First-principles data

TASK run on interstitial O near the interface of Al2SiO5 on GaN(0001), 1.3 Å into the GaN from interface 2, the N face, (000-1), of GaN against Al2SiO5, bonded to 4 Ga at charge +2, bonded to 3 Ga at charge -2 (remark: one site in one model; includes a wider rearrangement of the stack; the defect moves or rebonds away from this site; its depth differs with its charge; the same calculation in HSE06 missed its lab check) finished: effective U for charge state +1 = -0.71 eV
TASK run on an O vacancy near the interface of Al2O3 on Ga-terminated GaAs(001), 0.1 Å into the amorphous Al2O3 from interface 2, the lower cation-terminated (001) face of GaAs against Al2O3, at a site bonded to 1 Al + 2 Ga (remark: one site in one model; the same calculation in HSE06 missed its lab check) finished: effective U for charge state 0 = 1.79 eV, effective U for charge state -1 = 0.37 eV
HSE run on Hf replacing Si near the interface of HfO2 on Si(001), 1.3 Å into the Si from interface 2, the lower (001) face of Si against HfO2, at a site bonded to 4 Si (remark: one site in one model; includes a wider rearrangement of the stack) finished: effective U for charge state -1 = -0.10 eV
HISS run on interstitial O in amorphous InGaZnO4 of low density (4.75 g/cm³), at a site where it rests at charge 0 as a peroxide ion, with O bonded to In at 2.17 Å, In at 2.25 Å, and O bonded to Zn at 2.09 Å, In at 2.16 Å (remark: a learned potential made the glass; not checked against measurements, and a related check on crystals missed; a single hole may be bound too weakly; one site in one model; includes a lasting rearrangement of the glass) finished: effective correlation energy U_eff = -1.55 eV